Simulation summary

| crystal | system | theory | remark | E_B(Ga 2p3/2) (adsorbate-free surface E_vac = 0, calibrated to one experimental line) [eV] |
|---|---|---|---|---|
| clean (110) surface of GaAs | surface Ga atom (bonded to 3 As, and to Cl of the adsorbate; 0.6 Å below the adsorbate-free surface's top heavy atom) beside intact adsorbed Cl2, at a coverage of 0.74/nm² | r2SCAN ΔSCF on r2SCAN+rVV10 geometries | its lab check passed, but had no case like this; its calibration, in a metal, may not carry over; at best metastable, as a reacted form is lower | 1122.09 |